Calculated properties

crystal; symmetry; case; method; remark; result
a-InGaZnO₄; -; "11 O atoms (those within 4 Å of the defect) at interstitial H (charge -1; as H on metal; nearest metals Zn at 1.7 Å, Ga at 1.7 Å, Zn at 2.7 Å, Ga at 3.2 Å and Ga at 3.2 Å)"; r2SCAN; "not checked against measurements; a learned potential made the glass; usually not the lowest form at this charge; without the cell's charged background, about 0.2 eV higher per unit of positive charge"; mean O 1s binding energy shift in the initial-state approximation, relative to the same atoms without the defect -0.23 eV
the gas-phase dissociative ionization e⁻ + AsHBr2 → AsHBr + Br⁺ + 2 e⁻; -; -; r2SCAN-D4//ωB97X-D3(BJ); not checked against measurements; 0 K thermochemical limit for the reaction 14.43 eV
reaction Ru(cymene)(chd)* → Ru(cyclo[CH2CHCHCHCHCH])(cymene)* + H* on Ru(0001) precovered with 5.7 NH per nm²; -; 1.59 nm² cell, chd: 1,3-cyclohexadiene, cymene: p-cymene; rev-vdW-DF2; this method missed its lab check on clean surfaces' barriers; ETS − EIS, with the adsorbed reactant as initial state 0.86 eV
α-cristobalite SiO2(101) with 4.9 single silanols per nm²; -; "reaction Ga-O-H* + Hf(NMe2)4 → Ga-O-Hf(NMe2)3* + HNMe2 (next cycle's ligand exchange; following O-H* + GaMe3 → O-GaMe2* + CH4 and then O-GaMe2* + H2O → O-GaMe(OH)* + CH4 and then O-GaMe(OH)* + H2O → O-Ga(OH)2* + CH4; the grafted Ga is bonded to one O and one OH of the surface), 1.63 nm² cell"; HSE06-D3(BJ)//r2SCAN+rVV10; "r2SCAN+rVV10 missed its lab check on barriers; a barrierless path may exist; a lower path may exist; other bonds change too"; "E_act, measured from the start of the reaction coordinate 0.46 eV; transition-state energy relative to the separated reactants -1.65 eV; Eb,rev referenced to the adsorbed products 1.31 eV; effective energy barrier including the desorption step (largest climb from any state to any later state) 1.65 eV"
the aqueous cleavage of the Si-Si bond of SiH2-SiH2 in the ring SiH2(SiH2)3 (a cluster model of amorphous silicon) by HF2⁻; -; 3 further explicit waters, etchant at 1 mol/L, associative path; ωB97M-V/C-PCM//B3LYP-D4; this method missed its lab check; "free energy of the pre-reaction complex with respect to the isolated reactants at 25 °C 28.0 kJ mol⁻¹; Gibbs free energy of the first transition state (Si-F bond formation) relative to the separated reactants at 25 °C 54.5 kJ mol⁻¹; free-energy difference at 25 °C (first intermediate, an adduct, minus separated reactants) 45.7 kJ mol⁻¹; Gibbs energy change from the separated reactants to transition state 2 (Si–Si bond scission) at 25 °C 55.9 kJ mol⁻¹; ΔG of the second intermediate vs. separated reactants (bond broken, new group bound to the center, 25 °C) 40.3 kJ mol⁻¹; G_rel of the product complex (25 °C, reference: infinitely separated reactants) -113.1 kJ mol⁻¹"
hydroxylated monoclinic HfO₂(001) with 7.6×10¹⁴ cm⁻² bridging OH groups; -; reaction O-H* + HfCl4 → O-HfCl3* + HCl (first ligand exchange), 1.06 nm² cell; rev-vdW-DF2//r2SCAN+rVV10; not checked against measurements; "energy of adsorption before reaction, with negative values for bound states -2.35 eV; reaction energy from separated reactants to separated products -1.22 eV; overall reaction energy at the best site found, separated reactants to separated products -1.75 eV; reaction energy from separated reactants to adsorbed products, before desorption -1.62 eV; product desorption energy 0.40 eV"
SiO₂-covered Si(110); -; "O atom (bonded to 2 Si at 1.61 Å with an angle of 152°; 2.2 Å from the defect's centre; 2.2 Å into the amorphous SiO2 from the interface) at an O vacancy (charge 0; 0.2 Å into the amorphous SiO2 from the interface) in a stack"; PBEsol ΔSCF on HSE06 geometries; "atoms' shifts narrowly missed their lab check; one small model of the interface"; "O 1s core-electron binding energy shift (ΔCEBE), zeroed at the interior average of the amorphous SiO₂ film without the defect -0.35 eV; initial-state component of the O 1s binding-energy shift, referenced to the average peak position inside the pristine a-SiO₂ 0.18 eV; core-hole relaxation contribution to the O 1s chemical shift vs. the defect-free a-SiO₂ interior average -0.53 eV"
clean amorphous Al₂O₃ surface; -; Al atom (bonded to 2 C and Cl, and to O of the surface) of intact adsorbed AlMe2Cl, coverage 0.90 per nm²; r2SCAN ΔSCF on r2SCAN+rVV10 geometries; "its lab check passed, but had no case like this; one small patch, and a learned potential made the glass; its calibration, in a metal, may not carry over; at best metastable, as a reacted form is lower"; Al 2p3/2 XPS binding energy referred to the vacuum level of the surface before adsorption and calibrated to a single measured peak 79.15 eV
Zr₂Al₂O₇ (amorphous); -; reaction Zr-O + H2O → Zr-OH + H-O of one molecule with one Zr-O bond, at one 2.23 Å bond picked for a low transition state, with the attacked Zr bonded to 7 O, and the leaving O to 3 Zr at angles of 87° and 146° to the bond, in the product; r2SCAN+rVV10; "a learned potential made the glass; other bonds change too; the molecule falls apart with no barrier"; "leaving-group distance d(Zr–O_lg) at the attacked Zr 2.95 Å; d(Zr–O) between the attacked atom and the O from the molecule 2.31 Å; d(O_molecule–H_transferred) 2.38 Å; leaving O–transferred H separation 0.99 Å"
N₂F₂ → NF + NF (gas phase); -; parent molecule: difluorodiazene; ωB97M-V//ωB97X-D3(BJ); not checked against measurements; 0 K bond dissociation energy 3.95 eV
MoHCp adsorbed on Mo(110); -; -; RPBE//rev-vdW-DF2; the same calculation in rev-vdW-DF2 missed its lab check; formation energy relative to Mo(s), CH₄(g) and H₂(g) 5.80 eV
Cl/Si(100)-(2×1) with Cl-Si-Si-Cl dimers; -; etch step (*Si)2(*SiCl)SiCl + CF2(g) → (*Si)(*SiCl)SiCl-CF2-*Si (CF2 inserting into the Si-Si back bond), 1.18 nm² cell; r2SCAN+rVV10; -; "Si-C distance at the transition state (a bond that the reaction forms, shorter of two) 1.93 Å; Si-C distance at the transition state (a bond that the reaction forms, longer of two) 2.60 Å; scissile Si–Si bond length in the transition-state geometry 2.58 Å"
clean Si(001)-2×1, strained by −1.5% in its plane; -; reaction As (adatom) + Si (top layer) → As (top layer) + Si (adatom) (an adatom's exchange into the top layer), 2.29 nm² cell; HSE06-D3(BJ)//r2SCAN+rVV10; not checked against measurements; "Ea 1.02 eV; reverse activation energy 0.80 eV"
gas-phase ion-pair formation e⁻ + Te(iPr)Cl → Te(iPr)⁺ + Cl⁻ + e⁻; -; -; PBE0-D3(BJ)//ωB97X-D3(BJ); not checked against measurements; 0 K thermochemical limit for the reaction 7.23 eV
H-covered Ge(001)-2×1; -; reaction H(g) + H* → H2(g) (abstraction by a radical) at a surface Ge atom, 2.56 nm² cell; r2SCAN+rVV10; not checked against measurements; "reaction energy from separated reactants to separated products -1.49 eV; reaction energy from separated reactants to adsorbed products, before desorption -1.51 eV; product desorption energy 0.02 eV"
hydroxylated monoclinic ZrO2(001), with 7.5 bridging OH per nm²; -; reaction O-H* + Hf(NEtMe)4 → O-Hf(NEtMe)3* + HNEtMe (first ligand exchange), 1.07 nm² cell; r2SCAN+rVV10; crowded by its periodic images; change in the supercell dipole moment along the outward surface normal from the pre-reaction surface to the TS 0.40 e Å
reaction SiH₂N(CH₃)₂* → N(CH₃)₂* + SiH₂* on Ru/Si-terminated CsCl-type RuSi(110); -; -; harmonic transition-state theory on r2SCAN+rVV10//rev-vdW-DF2; "the same calculation in rev-vdW-DF2 missed its lab check on barriers; the saddle has no imaginary mode on a rigid slab"; "log10 of the forward rate coefficient in s⁻¹ at 200 °C 1.2; log10 of the forward rate coefficient in s⁻¹ at 300 °C 3.3; log10 of the forward rate coefficient in s⁻¹ at 400 °C 4.9; log₁₀(k_−1/s⁻¹), reverse step, per site with θ = 1 for each reacting adsorbate, T = 300 °C 12.0"
single Ca atom on suspended 1H-MoS₂ monolayer with a 21.8° 5-7 tilt grain boundary having S-S bonds; -; -; rev-vdW-DF2 on r2SCAN+rVV10 geometries; the same calculation in r2SCAN+rVV10 missed its lab check; "binding strength at the deepest site, measured from the isolated atom (positive if bound) 3.84 eV; ETS − E_free atom for penetration through the sheet -1.08 eV; lowest-energy-site energy with respect to an adatom on the pristine monolayer -2.49 eV; saddle-point energy for permeation through the sheet, relative to an adatom on the pristine sheet 0.27 eV"
β-trisilicon tetranitride; P6₃/m, #176; Ti–vacancy complex (TiSi–VN), charge -2, spin 1/2, on the N site with 3 Si at a mean 1.74 Å, about Cs symmetry; PBEsol on HSE06 geometries; -; "spin population summed over all N atoms 0.12 electrons; spin population summed over all Si atoms 0.15 electrons; spin population summed over all Ti atoms 0.72 electrons"
the reaction Ir(CH2CHCH2)(CO)2* → Ir(CH2CHCH2)(CO)* + CO* on Ir(111); -; -; harmonic transition-state theory on optB88-vdW//rev-vdW-DF2; the same calculation in rev-vdW-DF2 missed its lab check on barriers; "log10 of the forward rate coefficient in s⁻¹ at 200 °C 10.5; log10 of the forward rate coefficient in s⁻¹ at 300 °C 11.0; log10 of the forward rate coefficient in s⁻¹ at 400 °C 11.3; log₁₀(k_−1/s⁻¹), reverse step, per site with θ = 1 for each reacting adsorbate, T = 300 °C 7.6"
hcp Ru(0001) / Ti-terminated Mn5Si3-type Ti5Si3(10-10) junction; -; listed from the bottom up, matched at 17:3 surface cells, strained by up to 2.5%, each crystal's close-packed rows turned from the last one's by 13°; r2SCAN; "this method missed its lab check; an idealized interface"; work of adhesion between lower Ru and upper Ti₅Si₃ 4.68 J m-2
monoclinic ordered Sc₀.₁₂₅Al₀.₈₇₅N; Cm, #8; Ti interstitial defect (Tiᵢ), an ordered alloy; DD-RSH-CAM; "a lower state may be missing; this method missed its lab check"; most positive stable charge 4 e
gas-phase reaction MgI → Mg + I; -; -; PBE0-D3(BJ); not checked against measurements; "bond dissociation enthalpy at 298 K 198.7 kJ mol⁻¹; reaction entropy at 298 K and 1 bar 76 J/(mol K)"
In-Ga-Zn oxide (amorphous, 3:1:1 metal atomic ratio); -; "Ga atom (bonded to 4 O; 3.80 Å from the defect) at interstitial H (charge +1; as a hydroxyl; nearest metals In at 2.6 Å, In at 2.6 Å, In at 2.8 Å, In at 2.9 Å and In at 3.1 Å)"; r2SCAN; "such values missed their lab check; a learned potential made the glass; the sign means little, as η is near 1"; "⁷¹Ga quadrupolar coupling constant C_Q -13.2 MHz; asymmetry parameter of the nuclear quadrupole interaction 0.92"